Relaxed structures from a DFT study of an adatom of Cl on free-standing monolayer BiOCl

They can include metastable forms and reference structures, such as a clean host or a free molecule. Learned potentials proposed many of the starting structures, and made any amorphous part.

A slab (Bi50Cl51O50, charge -1), relaxed in r2SCAN+rVV10:
151
Lattice="19.2536 0 0 0 19.2536 0 0 0 21" pbc="T T F"
Cl 0.027 0 6.92
Cl 3.846 0 6.891
Cl 7.707 0 6.891
Cl 11.525 0 6.919
Cl 0.012 3.862 6.915
Cl 3.85 3.851 6.879
Cl 7.703 3.851 6.879
Cl 11.541 3.863 6.915
Cl 15.404 3.877 6.919
Cl 0.001 7.7 6.879
Cl 3.853 7.703 6.863
Cl 7.7 7.703 6.863
Cl 11.553 7.7 6.879
Cl 15.404 7.696 6.891
Cl 7.699 11.55 6.863
Cl 0 11.553 6.879
Cl 3.853 11.55 6.863
Cl 11.552 11.553 6.879
Cl 15.403 11.557 6.891
Cl 0.012 15.391 6.915
Cl 3.85 15.403 6.879
Cl 7.703 15.402 6.879
Cl 11.54 15.391 6.915
Cl 15.403 15.376 6.919
Cl 15.402 0 6.969
Bi 1.902 1.929 8.288
Bi 5.777 1.925 8.279
Bi 9.652 1.929 8.288
Bi 1.929 5.779 8.273
Bi 5.777 5.778 8.272
Bi 9.624 5.779 8.273
Bi 13.474 5.752 8.288
Bi 17.332 5.752 8.288
Bi 1.928 9.627 8.272
Bi 5.777 9.627 8.266
Bi 9.625 9.627 8.272
Bi 13.478 9.627 8.279
Bi 17.329 9.627 8.279
Bi 1.93 13.474 8.273
Bi 5.777 13.475 8.273
Bi 9.624 13.474 8.273
Bi 13.475 13.502 8.288
Bi 17.333 13.501 8.288
Bi 1.902 17.324 8.288
Bi 5.777 17.328 8.279
Bi 9.652 17.325 8.287
Bi 13.534 1.87 8.428
Bi 17.274 1.87 8.428
Bi 13.534 17.383 8.428
Bi 17.275 17.383 8.428
O 5.777 0 9.544
O 3.853 1.927 9.547
O 7.7 1.927 9.547
O 5.777 3.852 9.534
O 3.859 5.783 9.537
O 7.694 5.783 9.537
O 1.933 7.709 9.537
O 5.776 7.706 9.53
O 9.62 7.709 9.537
O 13.476 7.703 9.547
O 17.33 7.703 9.547
O 0.002 9.627 9.534
O 3.856 9.627 9.529
O 7.697 9.627 9.529
O 11.551 9.627 9.534
O 15.403 9.627 9.543
O 1.933 11.544 9.537
O 5.776 11.547 9.53
O 9.62 11.544 9.537
O 13.476 11.55 9.547
O 17.33 11.55 9.547
O 3.859 13.47 9.537
O 7.694 13.47 9.537
O 5.777 15.401 9.534
O 3.853 17.326 9.547
O 7.7 17.326 9.547
O 1.928 0 9.552
O 9.625 0 9.551
O 13.406 0 9.647
O 17.4 0 9.648
O 0.03 1.947 9.604
O 11.523 1.947 9.604
O 15.403 1.998 9.647
O 1.937 3.868 9.551
O 9.616 3.868 9.551
O 13.456 3.881 9.604
O 17.35 3.88 9.604
O 0.018 5.787 9.551
O 11.535 5.788 9.551
O 15.403 5.778 9.552
O 0.018 13.466 9.551
O 11.535 13.466 9.551
O 15.403 13.476 9.551
O 1.937 15.385 9.551
O 9.616 15.385 9.551
O 13.456 15.373 9.603
O 17.35 15.373 9.604
O 0.03 17.306 9.604
O 11.522 17.306 9.604
O 15.403 17.255 9.647
Bi 0.031 0 10.834
Bi 3.854 0 10.809
Bi 7.699 0 10.808
Bi 11.522 0 10.834
Bi 3.857 3.85 10.808
Bi 7.696 3.85 10.808
Bi 0.029 3.88 10.828
Bi 11.524 3.879 10.827
Bi 15.403 3.881 10.835
Bi -0.001 7.707 10.807
Bi 3.853 7.703 10.799
Bi 7.7 7.703 10.8
Bi 11.553 7.707 10.808
Bi 15.403 7.704 10.808
Bi -0.001 11.546 10.807
Bi 3.853 11.55 10.8
Bi 11.553 11.547 10.807
Bi 15.403 11.549 10.808
Bi 7.7 11.55 10.8
Bi 0.029 15.374 10.828
Bi 3.857 15.404 10.808
Bi 7.696 15.404 10.808
Bi 11.525 15.375 10.827
Bi 15.404 15.372 10.834
Bi 15.403 0 11.604
Cl 5.776 1.928 12.207
Cl 1.979 1.956 12.233
Cl 9.573 1.956 12.233
Cl 13.44 1.963 12.235
Cl 17.365 1.962 12.235
Cl 1.951 5.801 12.215
Cl 5.776 5.787 12.206
Cl 9.602 5.802 12.215
Cl 13.447 5.83 12.233
Cl 17.36 5.829 12.233
Cl 1.936 9.627 12.205
Cl 5.776 9.627 12.202
Cl 9.616 9.626 12.205
Cl 13.475 9.627 12.207
Cl 17.331 9.627 12.207
Cl 13.447 13.424 12.233
Cl 17.359 13.424 12.233
Cl 1.951 13.452 12.215
Cl 5.776 13.466 12.205
Cl 9.602 13.451 12.215
Cl 1.979 17.297 12.233
Cl 5.776 17.325 12.207
Cl 9.573 17.297 12.233
Cl 13.44 17.29 12.235
Cl 17.364 17.291 12.235
Cl 15.4 -0.001 14.137

A slab (Bi50Cl51O50, charge -2, net moment 1 μB), relaxed in r2SCAN+rVV10:
151
Lattice="19.2536 0 0 0 19.2536 0 0 0 21" pbc="T T F"
Cl 3.872 0.001 6.927
Cl 7.696 0 6.893
Cl 11.557 0 6.893
Cl 15.381 0 6.927
Cl 0 3.872 6.927
Cl 3.859 3.86 6.919
Cl 7.701 3.851 6.882
Cl 11.553 3.851 6.882
Cl 15.394 3.859 6.919
Cl 0 7.696 6.893
Cl 3.851 7.701 6.882
Cl 7.703 7.703 6.867
Cl 11.55 7.703 6.867
Cl 15.403 7.7 6.882
Cl -0.001 11.557 6.893
Cl 3.85 11.553 6.882
Cl 7.703 11.551 6.867
Cl 11.55 11.551 6.867
Cl 15.402 11.553 6.882
Cl -0.001 15.381 6.927
Cl 3.859 15.394 6.919
Cl 7.7 15.403 6.882
Cl 11.553 15.403 6.882
Cl 15.393 15.394 6.919
Cl 0 0 6.978
Bi 5.752 1.928 8.307
Bi 9.626 1.925 8.298
Bi 13.501 1.928 8.307
Bi 1.927 5.753 8.307
Bi 5.777 5.778 8.291
Bi 9.626 5.778 8.29
Bi 13.475 5.779 8.291
Bi 17.325 5.753 8.307
Bi 1.925 9.627 8.298
Bi 5.777 9.627 8.29
Bi 9.626 9.627 8.284
Bi 13.476 9.627 8.29
Bi 17.328 9.627 8.298
Bi 1.927 13.501 8.307
Bi 5.778 13.476 8.291
Bi 9.627 13.476 8.29
Bi 13.475 13.476 8.291
Bi 17.326 13.502 8.307
Bi 5.752 17.326 8.307
Bi 9.626 17.329 8.298
Bi 13.501 17.326 8.307
Bi 1.871 1.872 8.446
Bi 17.381 1.872 8.446
Bi 1.871 17.382 8.447
Bi 17.381 17.382 8.447
O 9.626 7.706 9.545
O 7.705 9.627 9.545
O 11.548 9.627 9.545
O 9.626 11.548 9.545
O 5.778 0 9.569
O 9.626 0 9.559
O 13.475 0 9.569
O 3.878 1.944 9.618
O 7.703 1.928 9.563
O 11.55 1.928 9.563
O 15.374 1.944 9.618
O 1.943 3.879 9.618
O 5.786 3.867 9.566
O 9.626 3.853 9.55
O 13.467 3.867 9.566
O 17.31 3.879 9.618
O 0 5.779 9.569
O 3.866 5.786 9.566
O 7.708 5.783 9.552
O 11.545 5.782 9.552
O 15.387 5.786 9.566
O 1.927 7.703 9.564
O 5.782 7.708 9.552
O 13.471 7.708 9.553
O 17.326 7.703 9.564
O 0 9.627 9.56
O 3.853 9.627 9.55
O 15.4 9.627 9.55
O 5.782 11.546 9.553
O 13.471 11.546 9.553
O 1.927 11.55 9.564
O 17.326 11.55 9.564
O 0 13.476 9.569
O 3.866 13.468 9.566
O 7.708 13.471 9.553
O 11.545 13.471 9.553
O 15.387 13.468 9.566
O 1.943 15.375 9.618
O 5.786 15.387 9.566
O 9.626 15.401 9.55
O 13.467 15.387 9.566
O 17.31 15.375 9.619
O 3.878 17.31 9.618
O 7.703 17.326 9.563
O 11.55 17.326 9.563
O 15.374 17.31 9.618
O 1.986 0 9.673
O 17.267 0 9.673
O 0 1.986 9.673
O 0 17.268 9.673
Bi 7.704 0 10.822
Bi 11.549 0 10.822
Bi 3.877 3.877 10.841
Bi 7.707 3.85 10.82
Bi 11.546 3.85 10.82
Bi 15.376 3.878 10.841
Bi 0 7.705 10.822
Bi 3.85 7.707 10.82
Bi 7.703 7.703 10.812
Bi 11.55 7.704 10.812
Bi 15.403 7.707 10.82
Bi 0 11.549 10.822
Bi 3.85 11.547 10.82
Bi 15.403 11.547 10.82
Bi 7.703 11.55 10.812
Bi 11.55 11.551 10.812
Bi 3.877 15.377 10.841
Bi 7.707 15.403 10.82
Bi 11.546 15.404 10.82
Bi 15.376 15.377 10.841
Bi 3.88 0 10.853
Bi 15.373 0 10.853
Bi 0 3.88 10.853
Bi 0 15.374 10.853
Bi 0 0.001 11.551
Cl 9.626 1.93 12.236
Cl 5.8 5.8 12.243
Cl 9.626 5.788 12.234
Cl 13.453 5.8 12.243
Cl 1.929 9.627 12.237
Cl 5.787 9.627 12.234
Cl 9.626 9.627 12.23
Cl 13.465 9.627 12.234
Cl 17.323 9.627 12.237
Cl 5.8 13.454 12.243
Cl 9.626 13.466 12.234
Cl 13.453 13.454 12.243
Cl 9.626 17.324 12.236
Cl 1.963 1.964 12.252
Cl 5.826 1.955 12.263
Cl 13.427 1.955 12.263
Cl 17.29 1.963 12.252
Cl 1.954 5.826 12.263
Cl 17.298 5.826 12.263
Cl 1.954 13.428 12.263
Cl 17.298 13.427 12.263
Cl 1.965 17.289 12.251
Cl 5.826 17.299 12.262
Cl 13.426 17.299 12.262
Cl 17.289 17.29 12.251
Cl 0 -0.001 14.133

A slab (Bi50Cl51O50, charge +1, net moment 2 μB), relaxed in HSE06:
151
Lattice="19.2772 0 0 0 19.2772 0 0 0 21" pbc="T T F"
Cl 0.002 3.838 6.88
Cl 3.845 3.848 6.858
Cl 11.593 3.848 6.859
Cl 15.438 3.838 6.88
Cl 7.719 3.852 6.852
Cl -0.001 7.691 6.87
Cl 3.851 7.702 6.855
Cl 7.72 7.708 6.855
Cl 11.588 7.701 6.855
Cl 15.439 7.691 6.87
Cl -0.001 11.577 6.87
Cl 3.852 11.566 6.855
Cl 7.72 11.56 6.855
Cl 11.587 11.566 6.855
Cl 15.438 11.577 6.87
Cl 0.001 15.428 6.881
Cl 3.846 15.418 6.859
Cl 7.719 15.416 6.853
Cl 11.593 15.42 6.859
Cl 15.437 15.429 6.881
Cl 0.014 19.271 6.886
Cl 3.842 19.271 6.863
Cl 7.719 19.272 6.85
Cl 11.596 19.272 6.863
Cl 15.426 19.272 6.886
Bi 1.942 1.934 8.236
Bi 5.795 1.925 8.235
Bi 9.644 1.925 8.235
Bi 13.497 1.933 8.237
Bi 1.953 5.797 8.234
Bi 5.796 5.782 8.239
Bi 9.642 5.782 8.239
Bi 13.485 5.796 8.234
Bi 1.936 9.634 8.246
Bi 5.795 9.634 8.242
Bi 9.643 9.634 8.241
Bi 13.502 9.634 8.246
Bi 17.358 9.634 8.246
Bi 1.953 13.472 8.234
Bi 5.796 13.486 8.24
Bi 9.642 13.485 8.24
Bi 13.486 13.471 8.234
Bi 1.942 17.335 8.236
Bi 5.795 17.343 8.235
Bi 9.644 17.343 8.235
Bi 13.496 17.335 8.237
Bi 17.357 1.918 8.279
Bi 17.357 5.767 8.255
Bi 17.358 13.501 8.255
Bi 17.357 17.35 8.28
O 0.013 1.918 9.535
O 3.866 1.926 9.499
O 7.719 1.923 9.494
O 11.572 1.926 9.499
O 15.425 1.918 9.536
O 17.358 3.833 9.542
O 1.934 3.858 9.509
O 5.795 3.852 9.496
O 9.644 3.851 9.496
O 13.505 3.858 9.51
O 0.014 5.771 9.515
O 3.866 5.78 9.499
O 7.719 5.781 9.498
O 11.573 5.78 9.499
O 15.425 5.771 9.516
O 1.934 7.707 9.504
O 5.791 7.708 9.501
O 9.648 7.708 9.5
O 13.504 7.706 9.504
O 17.358 7.702 9.509
O 0.004 9.634 9.509
O 3.862 9.634 9.502
O 7.719 9.634 9.499
O 11.576 9.634 9.502
O 15.434 9.634 9.509
O 1.934 11.561 9.504
O 5.791 11.56 9.501
O 9.648 11.56 9.501
O 13.504 11.561 9.504
O 17.358 11.566 9.509
O 0.014 13.496 9.516
O 3.866 13.488 9.5
O 7.719 13.486 9.499
O 11.573 13.488 9.499
O 15.424 13.496 9.516
O 1.934 15.41 9.51
O 5.794 15.416 9.497
O 9.644 15.416 9.497
O 13.504 15.41 9.51
O 17.358 15.435 9.542
O 0.013 17.35 9.536
O 3.867 17.341 9.499
O 7.719 17.344 9.495
O 11.572 17.341 9.499
O 15.425 17.35 9.536
O 1.94 19.272 9.507
O 5.795 19.272 9.494
O 9.643 19.272 9.494
O 13.498 19.272 9.508
O 17.358 19.272 9.563
Bi 0.084 19.272 10.739
Bi 15.356 19.272 10.739
Bi 3.882 3.847 10.762
Bi 11.556 3.848 10.762
Bi 0.057 3.899 10.753
Bi 7.72 3.852 10.757
Bi 15.381 3.899 10.755
Bi 0.005 7.716 10.771
Bi 3.869 7.708 10.759
Bi 7.719 7.707 10.762
Bi 11.569 7.709 10.759
Bi 15.433 7.717 10.771
Bi 0.005 11.551 10.771
Bi 3.868 11.56 10.76
Bi 7.719 11.561 10.762
Bi 11.57 11.56 10.759
Bi 15.433 11.551 10.771
Bi 0.057 15.369 10.753
Bi 3.882 15.421 10.762
Bi 7.719 15.415 10.757
Bi 11.556 15.42 10.762
Bi 15.381 15.369 10.755
Bi 3.887 19.273 10.765
Bi 7.72 19.272 10.751
Bi 11.551 19.272 10.765
Cl 5.79 1.922 12.145
Cl 9.647 1.923 12.145
Cl 5.792 5.777 12.145
Cl 9.646 5.776 12.145
Cl 5.79 9.633 12.145
Cl 9.649 9.633 12.145
Cl 5.792 13.491 12.145
Cl 9.647 13.491 12.145
Cl 5.791 17.345 12.145
Cl 9.647 17.345 12.145
Cl 1.961 1.918 12.158
Cl 13.477 1.918 12.159
Cl 1.924 5.765 12.154
Cl 13.515 5.764 12.155
Cl 17.358 5.789 12.162
Cl 1.929 9.633 12.151
Cl 13.51 9.633 12.151
Cl 17.358 9.634 12.156
Cl 1.924 13.501 12.155
Cl 13.514 13.502 12.155
Cl 17.358 13.477 12.163
Cl 1.961 17.351 12.158
Cl 13.477 17.351 12.159
Cl 17.356 1.894 12.446
Cl 17.356 17.376 12.449
Cl 17.327 19.275 14.15

A slab (Bi50Cl51O50, charge +1), relaxed in HSE06:
151
Lattice="19.2772 0 0 0 19.2772 0 0 0 21" pbc="T T F"
Cl 7.712 0.006 7.146
Cl 7.71 3.851 7.146
Cl 3.846 7.702 7.14
Cl 7.71 7.707 7.145
Cl 11.575 7.701 7.14
Cl 3.853 11.567 7.143
Cl 7.711 11.567 7.143
Cl 11.569 11.566 7.143
Cl 15.427 11.565 7.145
Cl 19.273 11.566 7.145
Cl 3.848 15.431 7.14
Cl 7.712 15.427 7.144
Cl 11.576 15.431 7.14
Cl -0.001 0.001 7.174
Cl 3.834 0.006 7.156
Cl 11.59 0.007 7.156
Cl 15.424 0.002 7.174
Cl 3.833 3.849 7.156
Cl 11.589 3.849 7.156
Cl -0.001 3.851 7.174
Cl 15.425 3.851 7.174
Cl 15.427 7.689 7.156
Cl 19.273 7.69 7.156
Cl 15.426 15.44 7.155
Cl 19.273 15.441 7.155
Bi 1.918 1.929 8.539
Bi 5.784 1.928 8.529
Bi 9.638 1.928 8.529
Bi 13.504 1.929 8.539
Bi 1.951 5.809 8.515
Bi 5.789 5.786 8.53
Bi 9.634 5.786 8.53
Bi 13.471 5.81 8.515
Bi 17.349 5.775 8.543
Bi 1.933 9.646 8.528
Bi 5.788 9.641 8.529
Bi 9.635 9.642 8.529
Bi 13.49 9.647 8.528
Bi 17.35 9.641 8.527
Bi 1.933 13.488 8.528
Bi 5.787 13.491 8.528
Bi 9.634 13.491 8.528
Bi 13.489 13.489 8.527
Bi 17.349 13.496 8.527
Bi 1.951 17.325 8.514
Bi 5.788 17.347 8.529
Bi 9.633 17.347 8.529
Bi 13.47 17.325 8.514
Bi 17.35 17.361 8.543
Bi 17.349 1.93 8.576
O 5.784 0.002 9.791
O 9.638 0.002 9.791
O 17.35 0.006 9.842
O 3.85 1.928 9.796
O 7.711 1.928 9.788
O 11.572 1.928 9.796
O 15.434 1.928 9.843
O 19.266 1.928 9.843
O 17.35 3.849 9.842
O 1.922 3.866 9.801
O 5.784 3.854 9.792
O 9.638 3.854 9.792
O 13.5 3.866 9.801
O 0.011 5.783 9.803
O 3.858 5.784 9.789
O 7.711 5.782 9.79
O 11.564 5.784 9.789
O 15.412 5.783 9.803
O 1.931 7.716 9.788
O 5.784 7.711 9.788
O 9.638 7.711 9.788
O 13.491 7.715 9.788
O 17.35 7.708 9.798
O -0.001 9.641 9.789
O 3.857 9.64 9.788
O 7.711 9.639 9.789
O 11.565 9.64 9.788
O 15.423 9.641 9.789
O 1.929 11.567 9.788
O 5.785 11.567 9.788
O 9.637 11.567 9.788
O 13.493 11.567 9.788
O 17.35 11.567 9.787
O 0 13.493 9.789
O 3.858 13.493 9.787
O 7.711 13.494 9.789
O 11.564 13.493 9.787
O 15.422 13.493 9.789
O 1.931 15.418 9.788
O 5.785 15.422 9.788
O 9.638 15.422 9.788
O 13.491 15.417 9.788
O 17.35 15.426 9.799
O 0.011 17.35 9.802
O 3.858 17.349 9.788
O 11.564 17.349 9.788
O 15.411 17.35 9.802
O 7.711 17.352 9.789
O 1.923 19.267 9.8
O 13.499 19.267 9.8
Bi 7.711 0 11.049
Bi 0.07 3.922 11.027
Bi 7.711 3.856 11.049
Bi 15.352 3.922 11.027
Bi 3.861 7.715 11.046
Bi 7.712 7.714 11.049
Bi 11.562 7.717 11.046
Bi 0 11.567 11.047
Bi 3.86 11.566 11.048
Bi 11.563 11.567 11.048
Bi 15.422 11.568 11.047
Bi 3.861 15.417 11.045
Bi 7.71 15.419 11.049
Bi 11.56 15.418 11.045
Bi 0.071 19.213 11.025
Bi 15.352 19.212 11.025
Bi 3.878 0.002 11.056
Bi 11.544 0.002 11.056
Bi 3.878 3.854 11.057
Bi 11.545 3.855 11.057
Bi 0.002 7.738 11.055
Bi 15.421 7.738 11.055
Bi 7.711 11.566 11.051
Bi 0.002 15.397 11.054
Bi 15.419 15.397 11.054
Cl 5.776 1.928 12.44
Cl 9.646 1.928 12.44
Cl 1.919 5.775 12.446
Cl 5.78 5.776 12.436
Cl 9.64 5.776 12.436
Cl 13.502 5.774 12.446
Cl 1.922 9.638 12.436
Cl 5.783 9.638 12.433
Cl 9.639 9.637 12.433
Cl 13.499 9.636 12.436
Cl 17.349 9.639 12.438
Cl 1.922 13.496 12.436
Cl 5.783 13.497 12.433
Cl 9.64 13.496 12.433
Cl 13.5 13.495 12.436
Cl 17.35 13.493 12.438
Cl 1.92 17.358 12.446
Cl 5.781 17.357 12.436
Cl 9.642 17.357 12.436
Cl 13.503 17.357 12.446
Cl 1.934 1.927 12.461
Cl 13.488 1.927 12.461
Cl 17.349 5.825 12.49
Cl 17.35 17.312 12.495
Cl 17.35 0.915 13.818
Cl 17.35 2.912 13.86

A slab (Bi50Cl51O50, net moment 1 μB), relaxed in HSE06:
151
Lattice="19.2772 0 0 0 19.2772 0 0 0 21" pbc="T T F"
Cl 0.053 0.016 6.679
Cl 3.839 0.002 6.682
Cl 15.421 0.001 6.744
Cl 0.007 3.866 6.699
Cl 3.844 3.854 6.67
Cl 7.72 3.85 6.668
Cl 11.544 3.88 6.7
Cl 15.437 3.916 6.678
Cl 0 7.701 6.67
Cl 3.852 7.707 6.651
Cl 7.708 7.714 6.653
Cl 11.571 7.703 6.668
Cl 15.424 7.695 6.681
Cl 3.858 11.564 6.653
Cl 7.714 11.569 6.651
Cl 11.568 11.577 6.67
Cl 15.419 11.582 6.681
Cl 19.274 11.574 6.668
Cl 0.023 15.396 6.699
Cl 3.846 15.427 6.668
Cl 7.722 15.424 6.67
Cl 11.56 15.411 6.699
Cl 15.407 15.362 6.678
Cl 7.728 19.275 6.681
Cl 11.514 19.262 6.678
Bi 1.907 1.932 8.065
Bi 5.784 1.926 8.064
Bi 9.665 1.934 8.07
Bi 1.937 5.793 8.057
Bi 5.785 5.786 8.06
Bi 9.63 5.793 8.051
Bi 13.489 5.758 8.069
Bi 17.354 5.763 8.063
Bi 1.931 9.64 8.061
Bi 5.783 9.639 8.054
Bi 9.635 9.637 8.061
Bi 13.496 9.638 8.067
Bi 17.348 9.639 8.067
Bi 1.937 13.484 8.051
Bi 5.782 13.491 8.06
Bi 9.629 13.484 8.057
Bi 13.49 13.514 8.064
Bi 17.355 13.518 8.069
Bi 1.902 17.344 8.07
Bi 9.66 17.345 8.065
Bi 5.782 17.351 8.064
Bi 13.55 1.874 8.191
Bi 17.29 1.869 8.222
Bi 13.552 17.408 8.222
Bi 17.293 17.403 8.191
O 1.917 0.005 9.326
O 5.783 0 9.32
O 3.856 1.929 9.322
O 7.718 1.928 9.321
O 1.934 3.872 9.333
O 5.785 3.851 9.312
O 9.629 3.873 9.328
O 0.018 5.79 9.335
O 3.862 5.791 9.316
O 7.702 5.79 9.317
O 11.547 5.793 9.33
O 15.427 5.774 9.328
O 1.936 7.716 9.317
O 5.78 7.713 9.31
O 9.632 7.72 9.318
O 13.493 7.706 9.323
O 17.352 7.712 9.324
O 3.859 9.636 9.311
O 7.708 9.641 9.311
O 11.57 9.637 9.314
O 15.422 9.639 9.322
O 19.274 9.64 9.315
O 1.935 11.558 9.318
O 5.786 11.564 9.31
O 9.63 11.56 9.317
O 13.493 11.565 9.324
O 17.351 11.572 9.323
O 0.02 13.484 9.33
O 3.865 13.487 9.317
O 7.705 13.485 9.316
O 11.549 13.487 9.335
O 15.417 13.503 9.328
O 1.938 15.404 9.329
O 5.781 15.427 9.312
O 9.632 15.405 9.333
O 3.849 17.349 9.321
O 7.711 17.348 9.322
O 9.65 19.272 9.326
O 17.472 0.004 9.354
O 0.012 1.961 9.383
O 11.542 1.956 9.385
O 15.426 2.051 9.358
O 13.467 3.881 9.385
O 17.381 3.868 9.381
O 13.463 15.41 9.382
O 17.377 15.396 9.385
O 15.417 17.226 9.358
O 0.025 17.32 9.385
O 11.554 17.317 9.383
O 13.372 19.273 9.355
Bi 3.855 0.003 10.582
Bi 11.541 0.005 10.582
Bi 3.865 3.846 10.583
Bi 0.047 3.901 10.592
Bi 7.705 3.852 10.579
Bi 11.523 3.899 10.591
Bi 15.417 3.883 10.581
Bi 3.858 7.713 10.57
Bi 7.711 7.71 10.576
Bi 11.57 7.717 10.58
Bi 15.425 7.712 10.583
Bi 19.269 7.719 10.584
Bi 3.855 11.567 10.576
Bi 7.708 11.564 10.57
Bi 11.575 11.558 10.584
Bi 15.419 11.565 10.583
Bi 19.274 11.56 10.58
Bi 0.043 15.379 10.591
Bi 3.862 15.426 10.579
Bi 7.702 15.431 10.583
Bi 11.519 15.375 10.593
Bi 15.427 15.394 10.581
Bi 0.024 19.271 10.581
Bi 7.711 19.274 10.581
Bi 15.421 0 11.922
Cl 5.781 1.928 11.974
Cl 1.99 1.956 12
Cl 9.581 1.953 12
Cl 1.947 5.801 11.987
Cl 5.784 5.79 11.974
Cl 9.615 5.806 11.985
Cl 13.469 5.84 12.001
Cl 17.378 5.844 12.001
Cl 1.936 9.64 11.975
Cl 5.783 9.639 11.97
Cl 9.631 9.638 11.975
Cl 13.494 9.64 11.976
Cl 17.35 9.637 11.976
Cl 13.466 13.433 12.001
Cl 17.374 13.438 12.001
Cl 1.952 13.471 11.985
Cl 5.783 13.488 11.974
Cl 9.62 13.476 11.987
Cl 1.985 17.325 12
Cl 5.785 17.35 11.974
Cl 9.577 17.32 12
Cl 13.478 1.945 12.127
Cl 17.366 1.942 12.13
Cl 13.479 17.334 12.131
Cl 17.368 17.334 12.127
Cl 15.421 0 14.349

A slab (Bi50Cl51O50, net moment 1 μB), relaxed in HSE06:
151
Lattice="19.2772 0 0 0 19.2772 0 0 0 21" pbc="T T F"
Cl 3.827 0.032 7.445
Cl 7.71 0.015 7.425
Cl 11.593 0.031 7.445
Cl 3.827 3.826 7.446
Cl 7.711 3.84 7.426
Cl 11.594 3.824 7.446
Cl 0.002 7.676 7.404
Cl 3.861 7.683 7.394
Cl 7.711 7.685 7.398
Cl 11.561 7.683 7.394
Cl 15.422 7.676 7.403
Cl 0.01 11.566 7.357
Cl 3.872 11.567 7.373
Cl 7.711 11.567 7.379
Cl 11.55 11.567 7.373
Cl 15.411 11.566 7.357
Cl 3.859 15.449 7.393
Cl 7.711 15.448 7.397
Cl 0 15.457 7.402
Cl 11.563 15.45 7.393
Cl 15.422 15.459 7.402
Cl 15.442 0.027 7.491
Cl 19.26 0.027 7.491
Cl 15.44 3.834 7.491
Cl 19.26 3.834 7.492
Bi 5.776 1.927 8.831
Bi 9.648 1.927 8.832
Bi 1.931 5.787 8.824
Bi 5.783 5.776 8.814
Bi 9.638 5.777 8.814
Bi 13.49 5.787 8.825
Bi 1.941 9.637 8.77
Bi 5.789 9.635 8.782
Bi 9.632 9.635 8.781
Bi 13.481 9.636 8.769
Bi 17.35 9.641 8.756
Bi 1.943 13.494 8.769
Bi 5.79 13.496 8.781
Bi 9.632 13.496 8.781
Bi 13.48 13.494 8.769
Bi 17.35 13.489 8.754
Bi 1.932 17.344 8.822
Bi 13.491 17.343 8.823
Bi 5.784 17.355 8.813
Bi 9.639 17.356 8.813
Bi 17.35 17.353 8.848
Bi 1.908 1.927 8.889
Bi 13.514 1.928 8.89
Bi 17.35 1.926 8.947
Bi 17.348 5.776 8.85
O 1.948 7.725 10.044
O 9.636 7.708 10.05
O 13.474 7.724 10.044
O 17.349 7.744 10.045
O 3.867 9.641 10.034
O 7.711 9.634 10.041
O 11.555 9.641 10.034
O 0.006 9.656 10.008
O 15.415 9.656 10.007
O 1.946 11.566 10.02
O 5.793 11.566 10.029
O 9.63 11.566 10.029
O 13.475 11.566 10.019
O 17.349 11.566 10.01
O 0.006 13.476 10.007
O 3.867 13.492 10.033
O 7.711 13.498 10.041
O 11.556 13.492 10.033
O 15.416 13.476 10.007
O 1.947 15.407 10.043
O 5.787 15.424 10.049
O 9.636 15.424 10.049
O 13.475 15.408 10.043
O 17.349 15.389 10.043
O 5.779 0.001 10.087
O 9.642 0.001 10.088
O 3.853 1.928 10.108
O 7.711 1.927 10.086
O 11.569 1.928 10.108
O 1.927 3.867 10.119
O 5.78 3.854 10.088
O 9.642 3.853 10.088
O 13.495 3.867 10.119
O 0.007 5.808 10.097
O 3.859 5.781 10.079
O 7.711 5.777 10.067
O 11.563 5.78 10.078
O 15.414 5.808 10.097
O 5.786 7.708 10.05
O 0.007 17.325 10.094
O 15.415 17.325 10.095
O 3.858 17.35 10.077
O 7.711 17.355 10.066
O 11.563 17.351 10.077
O 1.929 19.266 10.116
O 13.494 19.266 10.117
O 15.455 1.928 10.228
O 19.244 1.927 10.228
O 17.349 3.88 10.186
O 17.35 19.254 10.184
Bi 7.711 -0.001 11.339
Bi 7.712 3.855 11.34
Bi 3.857 7.724 11.31
Bi 7.71 7.715 11.313
Bi 11.564 7.725 11.309
Bi 15.427 7.757 11.315
Bi 19.271 7.757 11.314
Bi 0.003 11.567 11.269
Bi 3.86 11.566 11.291
Bi 7.711 11.566 11.298
Bi 11.562 11.566 11.29
Bi 15.419 11.566 11.268
Bi 3.858 15.409 11.308
Bi 7.711 15.417 11.312
Bi 11.564 15.408 11.308
Bi 15.428 15.375 11.313
Bi 19.272 15.376 11.312
Bi 0.036 3.923 11.4
Bi 3.869 3.863 11.354
Bi 11.555 3.864 11.355
Bi 15.389 3.922 11.401
Bi 0.033 19.21 11.401
Bi 15.389 19.209 11.401
Bi 3.866 19.269 11.354
Bi 11.556 19.269 11.354
Cl 5.79 1.928 12.745
Cl 9.63 1.927 12.745
Cl 1.935 5.83 12.745
Cl 5.789 5.796 12.727
Cl 9.632 5.795 12.727
Cl 13.486 5.829 12.745
Cl 17.348 6.078 12.733
Cl 5.792 9.648 12.7
Cl 9.631 9.648 12.7
Cl 1.942 9.666 12.696
Cl 13.481 9.665 12.696
Cl 17.35 9.689 12.682
Cl 17.349 13.445 12.681
Cl 1.94 13.467 12.695
Cl 5.792 13.485 12.699
Cl 9.631 13.486 12.699
Cl 13.482 13.467 12.695
Cl 17.35 17.06 12.73
Cl 1.935 17.302 12.744
Cl 5.789 17.335 12.726
Cl 9.633 17.335 12.726
Cl 13.486 17.303 12.744
Cl 1.93 1.925 12.767
Cl 13.491 1.925 12.766
Cl 17.348 0.683 13.622
Cl 17.347 3.189 13.643
